First-principles data

Q: What does transition-state theory on HSE06-D3(BJ)//r2SCAN+rVV10 give for the etch step (*Si)2(*SiH)SiBr + HF(g) → (*Si)2SiBrF + *SiH2 (HF breaking the Si-Si dimer bond) on Si(100)-(2×1), with one H on each dimer atom (1.18 nm² cell) (remark: r2SCAN+rVV10 missed its lab check on barriers)?
A: The base-10 logarithm of the reaction rate in s⁻¹ per unoccupied site, starting from the gaseous reactant at 1 Torr and 25 °C is -21.8, the base-10 logarithm of the reaction rate in s⁻¹ per unoccupied site, starting from the gaseous reactant at 1 Torr and 250 °C is -11.1, the base-10 logarithm of the reaction rate in s⁻¹ per unoccupied site, starting from the gaseous reactant at 1 Torr and 600 °C is -5.3, the log₁₀[k(25 °C)/s⁻¹] for reaction from the adsorbed complex is -16.7, the log₁₀[k(250 °C)/s⁻¹] for reaction from the adsorbed complex is -4.2 and the log₁₀[k(600 °C)/s⁻¹] for reaction from the adsorbed complex is 2.4.